Simulation summary

| Formula | System | Functional | Remark | Harmonic wavenumber of the band's lowest mode [cm-1] | Harmonic wavenumber of the band's highest mode [cm-1] |
|---|---|---|---|---|---|
| α-cristobalite SiO2(101) with 4.9 single silanols per nm² | band of the antisymmetric Si-C stretch of CH3 bonded to Si (mixed with the motion of the slab's own bonds; rock of CH3 bonded to Si; 2 modes per cell) at the reacting site before the step O-SiMe3* + MoO2Cl2 → O-MoO2Cl* + SiMe3Cl (earlier: SiMe3(NMe2) binds at O-H and loses NMe2 as HNMe2), 1.6 nm² cell | r2SCAN+rVV10 | such values missed their lab check in r2SCAN+rVV10; less sure, as it couples to atoms that were held | 688 | 692 |